formula; space group; method; remark; E_form [eV per atom]; measured
CsRbPdC2; P3m1; DFT (r2SCAN); -; -0.09; -
CaLa2Zn6; P6/mmm; DFT-PBEsol; -; -0.30; -
Ag2FeGeSe4; Pmn21; DFT-PBEsol; not the ground state; -0.12; Ag2FeGeSe4 (phase not stated): formation enthalpy = -221.1 kJ/mol (298 K, second of two phase regions, EMF of galvanic cells)
SSe2Sn4Te; P4/mmm; DFT (r2SCAN); -; -0.34; -
CuRu3Ta8; P4/mmm; DFT (LDA); doubtful: it includes the strain energy of another functional's geometry; -0.14; -
Au4Ni; I4/mmm; MACE-MPA-0 (machine-learned potential); -; 0.04; -
AgCu3Al3; I4mm; MS-PBEl; doubtful: it includes the strain energy of another functional's geometry; -0.16; -
AlCu4Rh2; C2/m; DFT-PBEsol; -; -0.20; -